First-principles data

Within HSE06 hybrid DFT, a C dangling bond (backed by three Si) with added OH near the interface of SiO2 on the polar faces of 4H-SiC (distance from interface 2 1.0 Å, within 4H-SiC, (000-1) C-face in contact with SiO2) (remark: one site in one model; shallow levels aren't counted; a lower structure may be missing) is found to have a stable charge state q for all Fermi levels in the 4H-SiC gap of 0.00 e.